{"compound": "SrCaBr3Cl", "space_group": "R3m", "method": "PBE", "average volume per atom [Å^3/atom]": 31.3}
{"compound": "MoSSe", "space_group": "P6₃mc", "method": "LDA", "average volume per atom [Å^3/atom]": 18.1}